According to r2SCAN+rVV10, the reaction C3H9OSi* + H* → C3H10OSi at a full inhibitor layer of (dimethylamino)trimethylsilane (bound by SiMe3(NMe2) + H* → SiC3H9* + C2H7N; 2.7 per nm²) on a-Al2O3 slab with 7.2 surface OH per nm² (in-plane cell area 1.11 nm²) (remark: one patch of a glass that a learned potential made; the slab has a lower form) has a net Bader charge of the reacting Al atom at the TS of 2.59 e and a net Bader charge of the reacting H atom at the TS of 0.64 e.
According to r2SCAN ΔSCF on r2SCAN+rVV10 geometries, an F atom (bonded to Ta; F-Ta 1.87 Å; one of 4 alike) of intact adsorbed TaF5 on 2×1-reconstructed Si(100) slab with both atoms of every dimer singly H-terminated (coverage 0.85 × 10¹⁴ cm⁻²) (remark: not checked against measurements; less sure, as electrons probably drifted into a level that the hole pulls down) has a F 1s core-level binding energy shift ΔE_B referenced to F in the 1.88 Å F–Ta bond of the free TaF5 molecule of -1.96 eV and a final-state (screening) part of the F 1s shift (relative to F bonded to Ta in gaseous TaF5, 1.88 Å from its heavy neighbour) of -1.64 eV.
At the DFT (r2SCAN) level, a nearest-neighbor P_Si–H_i pair in sinoite (Si2N2O) (charge 0, C1 symmetry, local vibrational mode: the 2nd highest of 4, a bend or wag of H across its bond to P) shows a harmonic isotopic shift on replacing ¹⁶O with ¹⁸O at a site 1.61 Å from the defect's P of -2.5 1/cm.
According to HSE06 ΔSCF on r2SCAN geometries, Zn on Si's site in alpha-quartz SiO2 in P3221 (charge -2, atom: Si with 4 O at 1.56 to 1.65 Å, 3.1 Å from the defect) (remark: such values missed their lab check; the frozen core may make Si's shifts 10 to 20% too large) has a ΔE_B(Si 2p) relative to the perfect crystal of -2.63 eV.
According to DFT (r2SCAN), an O atom (bonded to 2 In and 2 Zn at 1.99 to 2.19 Å) in amorphous InGaZnO4 of low density (5.24 g/cm³) (defect-free, quenched sample 6) (remark: such values missed their lab check; a learned potential made the glass) has a ¹⁷O quadrupole coupling constant (C_Q) of -1.45 MHz and an asymmetry parameter η of the electric field gradient tensor of 0.51.
At the RPBE level, Cl at the Cu(111)/C-terminated 3C-SiC(-1-1-1) coincidence interface (Γ = 1/0.72 atoms/nm², 13:9 interface supercell, twisted by 13.9°, SiC lattice strained -1.4% and -1.4%) (remark: the same calculation in r2SCAN missed its lab check; an idealized interface, with no sites tried inside the SiC) shows a Rice-Wang embrittlement energy per solute atom, signed negative for embrittlers and positive for cohesion enhancers, solute ending up on the Cu fracture surface of -2.71 eV.
At the r2SCAN+rVV10 level, CF2 adsorbed on bare Co(0001) (coverage 1.19 per nm², intact) (remark: at best metastable, as a reacted form is lower in r2SCAN+rVV10) shows a slab deformation energy of 0.07 eV, an adsorbate preparation energy of 0.13 eV, a ΔE_int of the deformed adsorbate and slab of -2.59 eV, a nonlocal correlation contribution to the adsorption energy (dispersion) of -0.23 eV, a ΔZPVE upon adsorption of 0.04 eV and a largest harmonic wavenumber of the adsorbed species of 1024 1/cm.
According to PBE0-D3(BJ) on r2SCAN+rVV10 geometries, the reaction Si-N + H2 → Si-H + H-N of one molecule with one Si-N bond in a-SiCN:H with 39 at.% H (modeled as Si36N22C28H54) (lowest located in a site search for this bond type) (remark: barely checked against measurements; the glass is a bond-switching model; probably about 0.2 eV too low, to judge by coupled cluster on molecules; the attacked bond doesn't fully break) has a reaction barrier measured from the free molecule and the empty glass of 1.51 eV.
At the DFT (r2SCAN) level, a C dangling bond (backed by three Si) with added OH near the interface of SiO2 on the polar faces of 4H-SiC (d = 1.0 Å into 4H-SiC, interface 2: SiO2/C-face 4H-SiC(000-1)) (remark: one site in one model; shallow levels aren't counted; a lower structure may be missing) shows a most stable charge state from the VBM to the CBM of 4H-SiC of 0.00 e.
According to optB88-vdW//r2SCAN+rVV10, the reaction O-H* + Ru(tmm)(CO)3 → O-Ru(CO)3(tmm·H)* (Ru(tmm)(CO)3 = tricarbonyl(trimethylenemethane)ruthenium) at a full inhibitor layer of trimethoxy(propyl)silane (bound by Si(nPr)(OMe)3 + H* → SiC5H13O2* + CH4O; 2.5 per nm²) on a-HfO2 slab with 6.7 surface OH per nm² (in-plane cell area 1.19 nm²) (remark: not checked against measurements; from a constrained structure, not a true saddle; one patch of a glass that a learned potential made) has an energy of the transition state with respect to the separated reactants of 2.92 eV, a transition-state energy relative to the adsorbed state of 3.59 eV and a change in transition-state energy due to the inhibitor (inhibited − uninhibited, most favorable site on each) of 2.67 eV.
At the HSE06 on r2SCAN geometries level, a Ga atom (bonded to 4 O; 3.42 Å from the defect) at an O vacancy holding two H (charge 0; as two H on metals; the missing O was bonded to 2 Ga and 1 Zn; nearest metals Ga at 1.8 Å, Zn at 2.0 Å, Zn at 2.5 Å, Zn at 2.6 Å and Zn at 3.5 Å) in amorphous Ga-Zn oxide (Ga:Zn = 1:2) (remark: such values missed their lab check; a learned potential made the glass; includes a lasting rearrangement of the glass) shows a ⁷¹Ga quadrupolar coupling constant C_Q of 12.4 MHz.
According to optB86b-vdW on r2SCAN geometries, ruthenium diffusion via vacancies in Rh in Fm-3m, no. 225 (replacing rhodium, with a rhodium-site vacancy as its partner) has a μ(Ru) at the transition state of 0.0 μB.
According to DFT (r2SCAN), L1₂-ordered Pt3Ag (remark: not checked against measurements) has a squared intraband plasma frequency in energy units, ħ²ω_p² of 43.0 eV².
At the HSE06-D3//r2SCAN+rVV10 level, BCl3 adsorbed on Si0.5Ge0.5(100), with OH on each dimer's Si and H on its Ge, on alternate sides of the row (coverage 0.82 per nm², intact) (remark: not checked against measurements; one random arrangement of the alloy) shows an E_ads (negative for stable adsorption) of -1.01 eV.
At the transition-state theory with Eckart tunneling on PBE0-D3(BJ)//ωB97X-D3(BJ) level, the gas-phase silylation ScCl3 + SiH4 → Sc(SiH3)Cl2 + HCl (remark: not checked against measurements; in ωB97M-V at 300 °C it's limited by the products' separation, so only an upper bound) shows a log₁₀[k_∞(100 °C)/(cm³ molec⁻¹ s⁻¹)] of -37.7, a log₁₀[k_∞(200 °C)/(cm³ molec⁻¹ s⁻¹)] of -31.4, a log₁₀[k_∞(300 °C)/(cm³ molec⁻¹ s⁻¹)] of -27.3 and a log₁₀[k_∞(400 °C)/(cm³ molec⁻¹ s⁻¹)] of -24.4.
At the r2SCAN on r2SCAN+rVV10 geometries level, an O atom (in C6O6W; bonded to C; 3.0 Å above the adsorbate-free surface's top heavy atom; one of 4 alike) of reacted W(CO)6 (inserted into a surface Si-N bond) on non-crystalline Si3N4 functionalized with NH2 at 4.3 groups/nm² and NH at 4.3 groups/nm² (coverage 0.86 × 10¹⁴ cm⁻²) (remark: one small patch, and a learned potential made the glass; the surface is metastable, as it has a lower form; other products may be lower) shows a ground-state partial charge on O from Bader analysis of -1.16 e, a final-state partial charge on O from Bader analysis, including the charge of the core hole of -0.70 e, an adsorbate's uptake of Bader electrons in response to core ionisation (overstates the charge transfer) of 0.13 and a spread of initial-state O 1s binding-energy shifts over like sites (maximum minus minimum) of 0.06 eV.